When TiNbZr₄Zn₆ (I4/mmm) is calculated with LDA (remark: doubtful: it includes the strain energy of another functional's geometry), the ΔE_mix vs. P4/mmm TiZr₂Zn₃ and P4/mmm NbZr₂Zn₃ is 11.61 meV per atom.